Calculated properties

According to vdW-DF-C09, a neutral Se vacancy in PdSe2 (Pa-3) (24-atom cell) has a D(E) averaged from about 0.4 eV below to about 0.4 eV above EF of 0.579 states/eV per atom.

At the PBEsol level, a neutral Pt vacancy in RhPtAl2 (P4/mmm) (under -2.25% of biaxial strain in the (001) plane, 32-atom cell) shows a D(E) averaged from about 0.4 eV below to about 0.4 eV above EF of 0.429 states/eV per atom.

According to r2SCAN, Cu (Fm-3m) has a D(E) averaged from about 0.4 eV below to about 0.4 eV above EF of 0.314 states/eV per atom.

At the PBE level, tetragonal TiHf5N6 (#123) shows a D(E) averaged from about 0.4 eV below to about 0.4 eV above EF of 0.333 states/eV per atom.

According to r2SCAN, a neutral Nb vacancy in Nb2MoN3 (Cmcm) (36-atom cell) has a D(E) averaged from about 0.4 eV below to about 0.4 eV above EF of 0.212 states/eV per atom.

According to MS2, a neutral vanadium-on-Mo antisite defect (site 2 of 2) in orthorhombic VMo2WS8 (#25) (24-site supercell) (remark: doubtful) has a D(E) averaged from about 0.4 eV below to about 0.4 eV above EF of 0.345 states/eV per atom.

At the PBEsol level, a neutral B vacancy (site 2 of 2) in ScTaB4 (Pmmm) (24-atom cell) shows a D(E) averaged from about 0.4 eV below to about 0.4 eV above EF of 0.214 states/eV per atom.

At the PBE level, the Ti_Nb (q = 0) defect in rhombohedral NbTiCN (#160) (28-site supercell) shows a D(E) averaged from about 0.4 eV below to about 0.4 eV above EF of 0.336 states/eV per atom.

At the PBEsol level, a neutral Si vacancy in orthorhombic PtSi (Pnma) (32-atom cell) shows a D(E) averaged from about 0.4 eV below to about 0.4 eV above EF of 0.231 states/eV per atom.

At the r2SCAN level, hexagonal Mo6WC7 (#187) shows a D(E) averaged from about 0.4 eV below to about 0.4 eV above EF of 0.199 states/eV per atom.

At the optB88-vdW level, Bi substituting for Te (next to 3 Ta) in ScTaSe2Te2 (P3m1) (12.5% Bi) shows a D(E) averaged from about 0.4 eV below to about 0.4 eV above EF of 0.553 states/eV per atom.

According to optB88-vdW, Pt4Se7Te (Cm) has a D(E) averaged from about 0.4 eV below to about 0.4 eV above EF of 0.263 states/eV per atom.

At the rSCAN level, orthorhombic SrRuO3 (SRO) (#63) shows a D(E) averaged from about 0.4 eV below to about 0.4 eV above EF of 0.576 states/eV per atom.

At the PBE level, the V_Rh (q = 0) defect (9-fold site) in hexagonal Al5Rh2 (#194) (28-site supercell) shows a D(E) averaged from about 0.4 eV below to about 0.4 eV above EF of 0.219 states/eV per atom.

According to PBE+D3(BJ), the Se_Mo (q = 0) defect in hexagonal MoTaS2Se2 (#187) (24-site supercell) has a D(E) averaged from about 0.4 eV below to about 0.4 eV above EF of 0.519 states/eV per atom.

According to WC, In substituting for Ru in RuTe2 (Pa-3) (25% In) has a D(E) averaged from about 0.4 eV below to about 0.4 eV above EF of 0.419 states/eV per atom.